{"compound": "ilmenite NiTiO₃ (112̄0)", "system": "5.0 Å slab", "method": "rigid-ion Morse (force field)", "remark": "not the ground state", "surface energy γ [J/m^2]": 1.71}